Calculated properties

Task: estimate the ωB97X-D3(BJ) result for the reactant complex (RC) of the silylation MoI4(g) + Si2H6(g) → Mo(SiH3)I3(g) + SiH3I(g) (triplet).
Answer: Mo-I internuclear distance for the bond broken in going from reactants to products 2.53 Å, molybdenum-iodine bond order from Mayer analysis for the bond that the reaction breaks 1.26, length of the silicon–silicon bond that breaks during the reaction 2.33 Å, Mayer bond order of the silicon–silicon bond that breaks during the reaction 0.94, separation of the molybdenum and silicon atoms between which the reaction forms a bond 4.42 Å and Mayer bond order of the Mo–Si bond formed in the reaction 0.00

Task: estimate the ωB97X-D3(BJ) result for the gas-phase reaction of MoI4 with (CH3)3CNH2 to form Mo((CH3)3CNH)I3 by proton transfer and HI elimination.
Answer: bond length r(Mo–I) (reactant 1, reacting bond) 2.53 Å, first-reactant Mayer bond order for the Mo–I bond that undergoes reaction 1.28, first reactant's Hirshfeld charge on molybdenum 0.34 e, H–N bond length (reacting bond, second reactant) 1.02 Å and BO_Mayer(H–N) of the reacting bond in reactant 2 0.99